DFT results

With r2SCAN+rVV10, we obtain for Sn15Cd16VAs24P8 [#1] a density of 5.45 g/cm³, an energy above competing phases of 31 meV/atom and a cohesive energy of 2.98 eV/atom.
Calculations on Zr5AsS4 [Immm] with r2SCAN yield a density of 5.94 g/cm³, an energy above competing phases of 260 meV/atom, a cohesive energy of 5.81 eV/atom and a states at Fermi level of 0.56 per eV per atom.
With r2SCAN, we obtain for Ta2NaN3 [#164] a density of 10.29 g/cm³, an energy above competing phases of 96 meV/atom, a cohesive energy of 6.33 eV/atom and a states at Fermi level of 0.15 per eV per atom.
With r2SCAN, we obtain for Tc2FeGe3 [Cmmm] a density of 7.86 g/cm³, an energy above competing phases of 174 meV/atom, a cohesive energy of 4.81 eV/atom and a states at Fermi level of 0.70 per eV per atom.
With r2SCAN, we obtain for Mo2Si [I4/mcm] a density of 8.44 g/cm³, an energy above competing phases of 61 meV/atom, a cohesive energy of 5.62 eV/atom and a states at Fermi level of 0.72 per eV per atom.
With r2SCAN+rVV10, we obtain for disodium cyanamide [#12] a density of 2.27 g/cm³, an energy above competing phases of -164 meV/atom and a cohesive energy of 4.52 eV/atom.
Calculations on V2TaC2 [#166] with LDA yield a density of 9.57 g/cm³, an energy above competing phases of 67 meV/atom and a states at Fermi level of 0.50 per eV per atom.
With r2SCAN, we obtain for Pd6FeTa [#123] a density of 12.27 g/cm³, an energy above competing phases of -16 meV/atom, a cohesive energy of 4.99 eV/atom and a states at Fermi level of 0.35 per eV per atom.
Calculations on Mo3N2 [#12] with r2SCAN yield a density of 9.38 g/cm³, an energy above competing phases of 39 meV/atom, a cohesive energy of 5.69 eV/atom and a states at Fermi level of 0.22 per eV per atom.
Calculations on GeO2 [P-31m] with r2SCAN yield a density of 6.34 g/cm³, an energy above competing phases of 125 meV/atom and a cohesive energy of 4.88 eV/atom. In the lab, GeO2 (phase not stated) shows a cohesive energy of 5.01 eV per atom (heats of formation). In the lab, GeO2 (rutile, P42/mnm) shows a density of 6.28 g/cm³ (298 K).
Calculations on defect chalcopyrite manganese thiogallate with r2SCAN yield a density of 3.50 g/cm³, an energy above competing phases of -17 meV/atom and a cohesive energy of 3.88 eV/atom. As measured, MnGa2S4 (α, C2/c) has a density of 3.6 g/cm³ (X-ray density).
Calculations on scandium monogermanide [#63] with PBEsol yield a density of 5.26 g/cm³, an energy above competing phases of -43 meV/atom and a states at Fermi level of 0.50 per eV per atom.
Calculations on Ga2Sc [#65] with r2SCAN+rVV10 yield a density of 5.84 g/cm³, an energy above competing phases of 51 meV/atom, a cohesive energy of 4.02 eV/atom and a states at Fermi level of 0.39 per eV per atom.
Calculations on Bi2BaLi2 [#139] with HSEsol yield a density of 6.74 g/cm³ and an energy above competing phases of 15 meV/atom.
Calculations on Bi2La4Te [#123] with r2SCAN+rVV10 yield a density of 6.71 g/cm³, an energy above competing phases of 205 meV/atom, a cohesive energy of 4.61 eV/atom and a states at Fermi level of 0.80 per eV per atom.
With r2SCAN, we obtain for Mo5C2 [C2/c] a density of 9.23 g/cm³, an energy above competing phases of 51 meV/atom, a cohesive energy of 6.26 eV/atom and a states at Fermi level of 0.60 per eV per atom.
Calculations on CdCu2SiSe2S2 [#5] with r2SCAN yield a density of 4.92 g/cm³, an energy above competing phases of 12 meV/atom and a cohesive energy of 3.61 eV/atom.
With r2SCAN, we obtain for SrMg5Ge2 [Immm] a density of 3.15 g/cm³, an energy above competing phases of 43 meV/atom, a cohesive energy of 2.59 eV/atom and a states at Fermi level of 0.28 per eV per atom.
With r2SCAN+rVV10, we obtain for hafnium indium carbide MAX phase [#194] a density of 11.54 g/cm³, an energy above competing phases of -34 meV/atom, a cohesive energy of 6.77 eV/atom and a states at Fermi level of 0.23 per eV per atom. When Hf2InC (P63/mmc) is measured, the density is 11.57 g/cm³ (theoretical density from lattice parameters).
With r2SCAN+U, we obtain for CrCaF5 [#15] a density of 3.14 g/cm³ and an energy above competing phases of 7 meV/atom.
With r2SCAN, we obtain for Zn2Si2As3P [C2] a density of 4.42 g/cm³, an energy above competing phases of 4 meV/atom and a cohesive energy of 3.34 eV/atom.
With r2SCAN+rVV10, we obtain for BaAg2S2 [P-3m1] a density of 5.86 g/cm³, an energy above competing phases of 15 meV/atom and a cohesive energy of 4.00 eV/atom.
Calculations on ordered Hf0.75Zr0.25C [#221] with PBEsol yield a density of 11.34 g/cm³, an energy above competing phases of 3 meV/atom and a states at Fermi level of 0.14 per eV per atom.
Calculations on PbCrO(BO3) [Pnma] with r2SCAN+rVV10 yield a density of 6.64 g/cm³, an energy above competing phases of -20 meV/atom and a cohesive energy of 5.76 eV/atom.
With r2SCAN, we obtain for W3Ta2 [#129] (NSP calculation) a density of 18.25 g/cm³, a cohesive energy of 8.05 eV/atom and a states at Fermi level of 0.521 per eV per atom.
Calculations on CdMg2TeSe2 [#36] with r2SCAN yield a density of 4.24 g/cm³, an energy above competing phases of 47 meV/atom and a cohesive energy of 3.10 eV/atom.
Calculations on TiTeS [#156] with r2SCAN+rVV10 yield a density of 4.90 g/cm³, an energy above competing phases of 15 meV/atom, a cohesive energy of 4.69 eV/atom and a states at Fermi level of 0.33 per eV per atom.
Calculations on AgNa2Sb [#63] with r2SCAN yield a density of 4.37 g/cm³, an energy above competing phases of -35 meV/atom and a cohesive energy of 2.34 eV/atom.
With r2SCAN, we obtain for V48N30F [#148] (NSP calculation) a density of 6.16 g/cm³, a cohesive energy of 5.79 eV/atom and a states at Fermi level of 0.528 per eV per atom.
Calculations on CdSbO2F [#11] with r2SCAN+rVV10 yield a density of 6.21 g/cm³, an energy above competing phases of 8 meV/atom and a cohesive energy of 3.87 eV/atom.
Calculations on Nb4AlC3 [P63/mmc] with r2SCAN+rVV10 yield a density of 6.99 g/cm³, an energy above competing phases of 10 meV/atom, a cohesive energy of 7.41 eV/atom and a states at Fermi level of 0.28 per eV per atom. Experiment gives it a density of 6.98 g/cm³.
With r2SCAN, we obtain for Sc3PdAl3Ge2 [P-62m] a density of 4.94 g/cm³, an energy above competing phases of -37 meV/atom, a cohesive energy of 4.70 eV/atom and a states at Fermi level of 0.42 per eV per atom.